Calculated properties

When SnZnO₂ [R3̄m] is calculated with SevenNet-l3i5 (machine-learned potential), the mean atomic volume is 13.0 A^3/atom. We ran GGA-PBEsol on KLaZrTiO₆ [F4̄3m] and found that its mean atomic volume is 12.8 A^3/atom.